Simulation summary

Crystal & Symmetry & Case & measured & Method & Remark & Result \\
\hline
NbMo₂ & No. 139 & - & - & SevenNet-0 (machine-learned potential) & - & frequency of the lowest Γ-point optical mode (negative values denote imaginary frequencies) 123.7 1/cm \\
La₂CoTiS₆ & No. 123 & - & - & MACE-MPA-0 (machine-learned potential) & - & elastic modulus C44 20.08 GPa \\
ZnAl2O4 spinel & Fd-3m & +3% biaxial strain in the (001) plane, other dimensions held & - & GLLB-SC & - & CBM effective mass 0.37 m₀ \\
NiAs-type PtBi & P63/mmc & - & a = 4.31, c = 5.49 Å (NiAs type) & PBE & - & cell parameter a 4.429 Å; c-axis length 5.571 Å; ρ_calc 14.18 g/cm³; mean nearest-neighbour distance 2.849 Å \\
Sc7InN8 & P2/m & at 6 GPa & - & PBE & doubtful & CBM effective mass 0.26 m₀ \\
LiBeAs & No. 129 & - & - & GW (G₀W₀@PBE) & - & calculated electronic band gap 1.6 eV \\
cubic GeTiO₃ & - & - & - & PBE & - & atomic volume 12 Å³ per atom \\
HfTaC₂ & No. 123 & - & - & PET-OMAD-S (machine-learned potential) & - & elastic modulus C44 128.0 GPa; Hill-averaged Poisson ratio 0.240; longitudinal wave velocity of the polycrystalline aggregate 5.959 km/s; transverse wave speed c_T in a polycrystalline solid 3.484 km/s; Debye temperature from elastic constants 509.6 K \\
Sr₂TiGeO₆ & No. 225 & keeping the Sr₂ZrGeO₆ lattice & - & B3LYP & - & calculated smallest valence-to-conduction band gap at the same k-point 4.358 eV \\
ordered CdSe₀.₂Te₀.₈ & No. 12 & - & - & PET-OMAD-S (machine-learned potential) & - & atomic volume 26 Å³ per atom \\
ordered AgBr₀.₇₅Cl₀.₂₅ & No. 221 & - & - & PET-OMAD-S (machine-learned potential) & - & atomic volume 22 Å³ per atom \\
YScN₂ & No. 8 & - & - & PBE & - & E_form -2.0 eV per atom \\